First-principles data

| crystal | symmetry | theory | result |
|---|---|---|---|
| tetragonal BaIrSn2Ge | I4mm | r²SCAN | L* 76; a* 1; CIELAB b* 2; colour coordinate C* (CIELAB) 2 |
| trigonal RbBaAlF6 | P-31c | r²SCAN | splitting of the top two valence bands 0.00 eV |
| monoclinic Na2Co2F7 | C2/m | r2SCAN+U | me* 12.00 mₑ |
| CsNaPuF6 | P-31c | r2SCAN+U | volume per atom 22 Å^3/atom |